First-principles data

At the r²SCAN level, tetragonal Bi1 Po1 Th1 [P4/nmm] shows a 300 K resistivity of 8-nm-wide square nanowires calculated with the r²SCAN functional of 39.8 μΩ·cm.
According to HSE, orthorhombic Li3 Mg1 Sb3 Zn2 [Imm2] has a calculated band gap of 1.5 eV.
At the r2SCAN, of the electrons alone, at long wavelengths level, Na3Y(BO3)2 [P21/c] shows a refr. index of 1.625 and a birefringence of 0.028.
According to r2SCAN+rVV10 with independent particles and HSE06's gap, rhombohedral Ba4 Cl1 I1 Sb2 [R-3m] has an independent-particle electronic dielectric constant of 6.31, a difference in optical absorption threshold between polarizations of 0.18 eV and an optical absorption coefficient α at 589 nm of 10.58 per μm.
According to r²SCAN, orthorhombic As2 Ca1 Mn1 [Imm2] has a mass per unit volume of 4.78 g/cm3, a formation energy ΔEcp relative to the most competing phases of 5 meV/atom and a cohesive energy (E_coh) of 3.66 eV per atom.
According to r²SCAN, rhombohedral As2 Au1 Cd4 Na1 [R-3m] has a mass per unit volume of 7.00 g/cm3, a formation energy ΔEcp relative to the most competing phases of 8 meV/atom, a cohesive energy (E_coh) of 2.12 eV per atom and a N(EF) of 0.11 per eV per atom.
According to GGA-PBE, cubic Hf2 Pd1 Ru1 [Fm-3m] has a formation energy of -0.6 eV per atom.
According to r2SCAN+rVV10, TlInS2-III (remark: without LO-TO splitting) has a highest phonon wavenumber at q = 0 (without LO–TO splitting) of 294 cm⁻¹.
According to r2SCAN+rVV10, Pb5Sb2Te5 [P3m1] has a total magnetic moment per atom of 0.0 μB/atom.
At the r²SCAN level, rhombohedral B1 N2 Rb3 [R-3c] shows a total magnetic moment per atom of 0.0 μB/atom.
At the r²SCAN level, orthorhombic Cl4 O3 Ta2 [Pnma] shows a mass per unit volume of 4.28 g/cm3, a formation energy ΔEcp relative to the most competing phases of 4 meV/atom and a cohesive energy (E_coh) of 5.60 eV per atom.
According to r²SCAN, monoclinic B3 Li6 Sb1 [C2/m] has a total magnetic moment per atom of 0.0 μB/atom.